HSE06 predicts that S-site Zn in free-standing 2H-MoS2 single layer (remark: not checked against measurements) has a formation energy when neutral (from hcp Zn and α-S) of 3.30 eV.

HSE06 gives Y_Mo–V_Te complex in free-standing monolayer 2H-MoTe2 (remark: a lower bound, as the guest's own compounds aren't counted; not checked against measurements) a formation energy when neutral (Mo-rich, with Y from hcp Y) of 0.62 eV and a formation energy when neutral (Te-rich, with Y from hcp Y) of 0.12 eV.